First-principles data

r²SCAN gives an O atom (of a hydroxyl; neighbours Ga at 1.94 Å (which has 4 O), Zn at 2.00 Å (4 O), In at 2.34 Å (5 O); H at 1.005 Å; 1.0 Å from the defect) at an O vacancy holding two H (charge +2; as one H on metal and a hydroxyl; the missing O was bonded to 2 In and 1 Zn; nearest metals In at 2.1 Å, In at 2.1 Å, Zn at 2.6 Å, Zn at 3.6 Å and Zn at 3.6 Å) in low-density non-crystalline InGaZnO4 (mass density 5.53 g/cm³) (remark: such values missed their lab check; a learned potential made the glass) a nuclear quadrupole coupling constant C_Q of ¹⁷O of -4.03 MHz and an EFG tensor asymmetry of 0.26.